compound; symmetry; system; functional; remark; result; observed
Th2Co6B; Fm-3m, no. 225; -; r²SCAN; -; compression modulus 160 GPa; -
CdSnP2 chalcopyrite; -; -; BSE on r2SCAN; -; "P K-edge linear dichroism 0.06 Mb; redshift of the first phosphorus K-edge peak from the conduction band onset by the Bethe-Salpeter equation -0.4 eV"; -
GeF4; I-43m; -; r2SCAN+rVV10; -; calculated band-gap energy 6.32 eV; -
Na2CuP; Cmcm, no. 63; -; r2SCAN+rVV10; -; calculated band-gap energy 0.79 eV; -
Zr2CS; R-3m, no. 166; spin-orbit: if heavy; linear response in r2SCAN; -; electron-phonon coupling strength 0.37; -
cubic CaZrF6; Fm-3m, no. 225; -; HSE; -; calculated band-gap energy 9.26 eV; -
La4CoNi; Pmc21, no. 26; (010)-oriented surface, spin polarization neglected; r²SCAN; -; work function Φ 2.29 eV; -
full-Heusler Co2FeAl; -; -; r²SCAN; -; "minimum plasma frequency over polarization directions 5.74 eV; median-to-maximum ratio of the plasma frequencies along the three principal axes 1; total solar absorptance of a smooth, flat surface 42 %; visible light transmittance of a film 10 nm thick 10 %; plasmonic quality factor −ε1/ε2 at 532 nm 0.484; reflectance (532 nm) 71 %"; -
Hg2SiS4; I-42m, no. 121; -; HSE; -; enthalpy of formation -0.47 eV/atom; -
ThIr2Si2; P4/nmm, no. 129; -; r²SCAN; -; "crystal density 12.89 g/cm3; energy above the convex hull of competing phases -95 meV per atom; atomisation energy per atom 7.07 eV/atom; density of states at the Fermi energy 0.53 per eV per atom"; -
DyAlCO; P63mc, no. 186; -; r2SCAN+rVV10; 4f levels left out; calculated band-gap energy 1.62 eV; -
Ta2BC; R-3m, no. 166; spin-orbit: if heavy; the bands' velocities (r2SCAN, with PBEsol's spin-orbit correction); -; bare plasma frequency from the r2SCAN functional, after any correction for spin-orbit effects 5.87 eV; -
HfPt3; Pmmn, no. 59; -; r²SCAN; -; enthalpy of formation -1.06 eV/atom; HfPt3 (P63/mmc): formation enthalpy -513 kJ/mol (298 K)
SnGeTe3; P-31m, no. 162; -; r2SCAN+rVV10; -; compression modulus 28 GPa; -
Zr3NiAs2; Pnma, no. 62; -; r²SCAN; -; "root-mean-square Fermi speed ⟨v_F²⟩^(1/2) 3.06 10⁵ m/s; ωp,a 1.61 eV; b-axis plasma frequency 3.43 eV; ωp (E ∥ c) 2.43 eV"; -
Dy2O3; P-3m1, no. 164; -; PBE0; -; static dielectric constant κ 18.9; Dy2O3 (Ia-3): static permittivity 14
Ho4PtCu3; Pm, no. 6; -; r²SCAN; -; "shear modulus 31 GPa; tensile modulus 82 GPa"; -
YbCd; Pm-3m, no. 221; -; r²SCAN; -; "crystal density 9.04 g/cm3; energy above the convex hull of competing phases -83 meV per atom; atomisation energy per atom 1.96 eV/atom"; -
Y2InSn3; Cmmm, no. 65; (010)-oriented surface; r²SCAN; -; work function Φ 3.56 eV; -
MgZr4N5; I4/m, no. 87; -; r²SCAN; -; "minimum plasma frequency over polarization directions 4.96 eV; median-to-maximum ratio of the plasma frequencies along the three principal axes 0.68; total solar absorptance of a smooth, flat surface 34 %; visible light transmittance of a film 200 nm thick 0.00 %; plasmonic quality factor −ε1/ε2 at 555 nm 1.65; reflectance (555 nm) 70 %"; -
Ge2As2Te5; P-3m1, no. 164; -; r2SCAN+D4; -; "shear modulus 27 GPa; tensile modulus 66 GPa"; -
YCu4P2; P42/mnm, no. 136; -; r²SCAN; -; "intraband plasma energy at the r2SCAN level 4.25 eV; line resistivity at 8 nm linewidth and 300 K (square cross-section, r2SCAN) 32.3 μΩ·cm; phonon contribution to the electrical resistivity at 77 K (Ziman formula) 2.23 μΩ·cm; τ_Drude (300 K, r2SCAN) 15.8 fs; r2SCAN phonon-limited TCR at 300 K 0.381 % per K; ρ_max/ρ_min over crystal directions in r2SCAN 1.21"; -
HgIn2O4; Fd-3m, no. 227; -; Boltzmann equation in r2SCAN; -; "Wigner coherence term as a fraction of the total lattice thermal conductivity at 300 K (r2SCAN, Boltzmann transport) 10.21 %; highest-to-lowest directional ratio of lattice thermal conductivity κl at 300 K obtained by solving the BTE with r2SCAN force constants 1.00; 300 K lattice thermal conductivity (LTC) in the lowest-κ direction from r2SCAN Boltzmann transport calculations 4.30 W m⁻¹ K⁻¹; mean fractional phonon linewidth at T = 300 K from r²SCAN Boltzmann transport calculations 2.30 %; mean κ_lat at T = 300 K obtained by solving the phonon Boltzmann equation with r2SCAN force constants 4.30 W m⁻¹ K⁻¹; r²SCAN κl,avg at T = 300 K and grain size d = 20 nm 2.49 W m⁻¹ K⁻¹"; -
Sr2Ti3O8; C2/m; -; HSE; -; calculated Eg^dir 4.67 eV; -
MgAg2Sn; Fm-3m; -; r²SCAN; -; enthalpy of formation -0.03 eV/atom; -
TiTaN; P4/nmm, no. 129; -; HSE06, intrinsic part, bands filled at 300 K; -; "spin Hall conductivity σSH from the HSE06 hybrid functional -888 ħ/e S/cm; HSE06 intrinsic SHC for a spin current polarized along its flow direction 301 ħ/e S/cm"; -
Na2Mn3O7; P-1, no. 2; -; r²SCAN; -; "highest magnetic moment on any atom 2.41 Bohr magnetons; saturation magnetization 0.00 T; E(lowest non-FM order) − E(FM) -13 meV per magnetic atom"; -
Y3SnSe2; P-3m1; -; r²SCAN; -; "shear modulus 39 GPa; tensile modulus 97 GPa"; -
CdP4O11; P-1; -; r2SCAN+rVV10; -; "shear modulus 23 GPa; tensile modulus 56 GPa"; -
Fe4(P4O13)(PO4)(P2O7); P-1, no. 2; -; r2SCAN+U; -; volume 12.7 Å³ per atom; -
Sr5P8; C2/m, no. 12; -; derived from AMSET without the carriers' screening of phonons (r2SCAN's bands fitted to HSE06's, with spin-orbit coupling), and from the phonons' Boltzmann equation (r2SCAN+rVV10); -; dimensionless figure of merit at 600 K, optimized over hole concentration, with the phonon thermal conductivity scaled from 300 K 0.137; -
ZnCr2Te4; Fd-3m; -; r²SCAN; -; "shear modulus 29 GPa; tensile modulus 75 GPa"; -